Q: What does PET-OMAD-S+D3(BJ) (machine-learned potential) give for half-Heusler IrSbTi (F-43m)?
A: The lowest q = 0 optical phonon frequency ν$_{opt}$ (minus sign if imaginary) is 195.7 cm^-1.

Q: What does rVV10 give for hexagonal GaSSeTl (P6$_3$mc) (+3.6% equibiaxial strain in (0001))?
A: The lowest q = 0 optical phonon frequency ν$_{opt}$ (minus sign if imaginary) is 16.67 cm^-1.

Q: What does DFT-HSE06 give for B33 NiTi (-1% equibiaxial strain in (001))?
A: The lowest q = 0 optical phonon frequency ν$_{opt}$ (minus sign if imaginary) is 167.1 cm^-1.

Task: estimate the rVV10 result for Y2H2SeS3 (Pm) (+1.5% uniaxial strain along [010], other dimensions held).
Answer: lowest q = 0 optical phonon frequency ν$_{opt}$ (minus sign if imaginary) 61.29 cm^-1